Computed values

## interfacial Cr in the Ir(111)/Ti-TiN(111) coincidence interface (Ti-terminated TiN), 1 solute per 1.02 nm², 16:13 surface unit cell match, twist angle 13.9°, TiN strain 0.8% and 0.8%
r²SCAN results
remark: not checked against measurements; an idealized interface, with no sites tried inside the TiN; the conductor would break within itself first
surface segregation energy, substitutional solute in bulk Ir to the TiN fracture surface, negative if bound: 1.54 eV

## diamond(100)(2×1) with each dimer atom capped by one H, etch step (*C)2CH2 + H(g) → (*C)CH3 + *C• (H• breaking the C-C back bond; once the site has reacted with 1 H2), periodic surface cell, 1.01 nm² in area
ωB97M-V//r2SCAN+rVV10 with a CCSD(T) cluster correction results
remark: not checked against measurements
energy of adsorption before the reaction step (negative if bound): 0.00 eV
ΔE from the separated reactants to the product: 0.10 eV

## MFM capacitor at V = 0 (film: Pca21 Hf0.5Zr0.5O2 (001), both electrodes: Mo (110)), 8 cation planes thick, ordered alloy, bcc Mo strained to fit the film, single domain, polarization counted from cubic fluorite, with Si in place of all the outermost cations at its top interface
LDA on r2SCAN+rVV10 geometries results
remark: not checked against measurements; an interface reacted; such voltages were far off in lab checks, mostly with the wrong sign
built-in voltage V_bi (top minus bottom electron barrier, D = 0): -0.14 V

## H-transfer step from adsorbed CH3CH2CH2CH2 to the Ir(100) surface, CH3CH2CH2CH2* → CH3CH2CH2CH* + H*
harmonic transition-state theory on RPBE//rev-vdW-DF2 results
log10(k_1/s⁻¹), forward step, T = 200 °C: 12.6
log10(k_1/s⁻¹), forward step, T = 300 °C: 12.7
log10(k_1/s⁻¹), forward step, T = 400 °C: 12.8
common logarithm of the rate constant of the back reaction in s⁻¹ per site, at 300 °C and unit coverages: 7.9